First-principles data

MnAl₃ in I4/mmm
functional: r²SCAN
site magnetic moment (max.): 2.96 Bohr magnetons
spontaneous magnetization: 0.00 T
absolute spin polarisation at the Fermi level: 0.00 %
ferromagnetic stabilization energy relative to the lowest competing magnetic order: -47 meV per magnetic atom